According to HSE06+D3(BJ), V2TiMoS8 in No. 25 has a largest spin moment on one atom of 1.038 μB.

According to SevenNet-l3i5 (machine-learned potential), CdSnGe2O6 in No. 15 has a volume of 15 Å³/atom.